When the (100) NiNb2Ge2 surface (space group #12) (17.1 Å film) is calculated with PBEsol, the density of states within about 0.2 eV of the Fermi energy is 0.469 states/eV per atom.
We ran MS-B86bl on a sheet of HfSeTe (space group #6) (1 layer) and found that its density of states within about 0.2 eV of the Fermi energy is 0.130 states/eV per atom.